Calculated properties

When a (110) film of Al3Ru2Mg (about 9 Å thick, orientation given in the ordered crystal's axes, with gallium in place of the outermost aluminum) is calculated with rMS-RPBEl, the electronic density of states near the Fermi level (within about 0.2 eV) is 0.427 states/eV per atom.

When the (110) face of rock-salt SrS (8.4 Å thick film) is calculated with GGA-PBEsol, the electron affinity χ is 1.91 eV.

When a neutral Li interstitial (Li_i) in CuAgAsO4 in I-4 (28-atom supercell) is calculated with r²SCAN, the largest atomic shift in the host crystal is 0.279 Å.

We ran HSE on PtSn3S7Te in R3m and found that its calculated widest gap in the density of states around EF is 1.015 eV and its calculated E_gap (HOMO-LUMO) is 1.015 eV.

Measurements on Nb2O5 (phase not stated) find an ionisation energy of 7.79 eV. We ran GGA-PBEsol on the (010) face of R-Nb2O5 in C2/m (7.6 Å thick film) and found that its valence band maximum below the vacuum level is 6.54 eV.

We ran r²SCAN on a neutral vacant Br site (Va_Br) in NbOBrI2 in C2/m (30-atom supercell) and found that its total spin magnetic moment of the cell is 1 Bohr magnetons.

Experimentally, undoped ZnS (6H, P63mc) has a band gap of 3.84 eV. When substitutional Cr on the Zn site (Cr_Zn) (site 3 of 3) in 6H-ZnS in P63mc (1 out of 18) is calculated with GGA-PBEsol, the calculated widest gap in the density of states around EF is 0.650 eV and the calculated E_gap (HOMO-LUMO) is 0.000 eV.

When the (100) face of Si in P21/m (d_slab = 14.2 Å, hydrogen termination) is calculated with r²SCAN (remark: doubtful: the cell isn't fully relaxed), the valence band maximum below the vacuum level is 5.09 eV.

We ran r2SCAN+D3(BJ) on the (010) face of Cu2La2O5 in Pbam (15.6 Å thick film) and found that its specific surface energy is 0.99 J m-2.

We ran DD-RSH-CAM on a neutral vacant Be site (Va_Be) in BeCs4P2 in R-3m (28-atom supercell) and found that its calculated E_gap (HOMO-LUMO) is 1.363 eV.

We ran GGA-PBEsol on SnZnCa in F-43m and found that its bulk modulus B is 50 GPa.

When substitutional B on the N site (B_N) (site 3 of 5) in Mo4Ti4C3N5 in P3m1 (B doping level: 6.67%) is calculated with r²SCAN, the electronic density of states near the Fermi level (within about 0.4 eV) is 0.508 states/eV per atom.

When Pd8PtAs2 in C2/m is calculated with GGA-PBEsol, the Debye temperature from elastic constants is 236.0 K.

We ran HSE on a neutral Sr antisite on the Ca site (Sr_Ca) (next to 2 Ba and 6 Sr) in Ca3Sr2Ba2 in R-3m (relative to the pure elements, supercell of 28 atoms) (remark: doubtful: it includes the strain energy of another functional's geometry) and found that its energy of formation is -0.02 eV.

When the (010) face of BiCu2Ba2S5 in C2/m (8.1 Å thick film) is calculated with GGA-PBEsol, the electronic density of states near the Fermi level (within about 0.2 eV) is 0.498 states/eV per atom.

We ran HSE on the (10-10) face of PtRu4 in P63/mmc (9.4 Å thick film) and found that its calculated energy band gap is 0.00 eV.

We ran rev-vdW-DF2 on InAlSe2 in Cm and found that its volume per atom is 27.3 Å³ per atom.

We ran rVV10 on Hf2TaSnS8 in P3m1 and found that its electronic density of states near the Fermi level (within about 0.4 eV) is 0.220 states/eV per atom.

When Sn2Mg5 in Ibam is calculated with HSE, the calculated energy band gap is 0.00 eV.

When substitutional Pb on the In site (Pb_In) in In2Ba2O5 in C2/c (1 out of 8) is calculated with HSE, the ΔE_sub is 2.15 eV.

We ran vdW-DF3-opt2 on A15 SnNb3 and found that its electronic density of states near the Fermi level (within about 0.4 eV) is 1.156 states/eV per atom.

We ran TASK on a sheet of Ga2TeSe in Pnma (1 layer) and found that its hole effective mass (harmonic mean over directions) is 2.465 m_0.

When the (110) face of Pt2YCa in Fm-3m (9.7 Å thick film) is calculated with HSEsol, the calculated energy band gap is 0.00 eV.

We ran GGA-PBEsol on the (110) surface of MgAu2Bi in P4/mmm (9.7 Å film) and found that its E_vac − EF is 4.09 eV.

When a neutral Ag antisite on the La site (Ag_La) (14-fold site) in InAg2La5 in I4/mcm (32-atom supercell) is calculated with r²SCAN, the electronic density of states near the Fermi level (within about 0.4 eV) is 1.157 states/eV per atom.

When the (100) surface of TiV5 in Cmmm (6.5 Å film) is calculated with HSE, the electronic density of states near the Fermi level (within about 0.2 eV) is 0.995 states/eV per atom.

We ran GGA-PBEsol on the (010) face of Al6Cu2RuW in Amm2 (4.3 Å thick film) (remark: doubtful) and found that its electronic density of states near the Fermi level (within about 0.2 eV) is 0.492 states/eV per atom.

When the (001) face of VAl2O5 in Cmcm (4.8 Å thick film) is calculated with GGA-PBEsol, the electronic density of states near the Fermi level (within about 0.2 eV) is 0.573 states/eV per atom, the spin polarization ratio near the Fermi energy is 100 % and the maximum spin magnetic moment on a single atom is 0.745 Bohr magnetons.

When the (100) surface of ZrPd7As2 in I4/mmm (8.1 Å film) is calculated with r2SCAN+D3(BJ)-ATM, the E_vac − EF is 4.53 eV.

We ran MS-PBEl on AuPd2 in I4/mmm and found that its electronic density of states near the Fermi level (within about 0.4 eV) is 1.221 states/eV per atom.

When a neutral vacant Zr site (Va_Zr) (site 1 of 5) in Zr5Hf2C3N4 in Cm (42-atom supercell) is calculated with GGA-PBEsol, the electronic density of states near the Fermi level (within about 0.4 eV) is 0.260 states/eV per atom.

We ran MS1 on substitutional Pt on the Ir site (Pt_Ir) in CoIrSr2Si2 in P-4m2 (1 out of 4) and found that its electronic density of states near the Fermi level (within about 0.4 eV) is 0.467 states/eV per atom.